Computed values

| Crystal | System | Method | Remark | Hf-177 isotropic HFCC [MHz] | Axial part (A∥ − A_iso)/2 of the ¹⁷⁷Hf hyperfine tensor [MHz] |
|---|---|---|---|---|---|
| baddeleyite-type hafnium(IV) oxide | carbon–magnesium complex (CO–MgHf), charge -1, spin 1/2, on the O site with 3 Hf at a mean 2.08 Å, about C1 symmetry, nucleus: Hf with 6 O at 2.08 to 2.31 Å and 1 C at 2.21 Å, 2.21 Å from the atom with the most spin | hybrid DFT (HSE06) | this charge is never the stable one; the isotropic part lacks core polarization | 18.2 | 1.86 |